| crystal | symmetry | theory | mean atomic volume [Å³/atom] |
|---|---|---|---|
| Sb4Se4BrCl3 | P3m1, #156 | MACE-MPA-0+D3(BJ) (machine-learned potential) | 30 |
| ZrTaNb2N4 | P4mm | OFR2 | 11 |
| LaAgO | P4/nmm | MACE-MPA-0 (machine-learned potential) | 21 |
| NbCo4Al | F-43m | SG4 | 12 |